First-principles data

Compound, Case, Functional, Remark, Result
bare copper(111), "C6H6 adsorbed, simulation cell cross-section 0.88 nm²", rev-vdW-DF2//r2SCAN+rVV10, this method missed its lab check on desorption, "adsorption energy of the intact molecule, negative when bound -0.54 eV"
"In-Ga-Zn oxide (amorphous, 1:1:2 metal atomic ratio)", "O atom (bonded to 1 In and 2 Zn; 2.76 Å from the defect) at interstitial H (charge -1; as a hydroxyl; nearest metals Ga at 2.5 Å, Zn at 2.8 Å, In at 2.9 Å, Ga at 3.0 Å and Zn at 3.3 Å)", r2SCAN, "such values missed their lab check; a learned potential made the glass; metals trap two of the electrons, and in HSE06 such forms are almost never as stable as charge +1; includes a lasting rearrangement of the glass", ¹⁷O quadrupole coupling C_Q (eQV_zz/h) 3.30 MHz; η (EFG) 0.41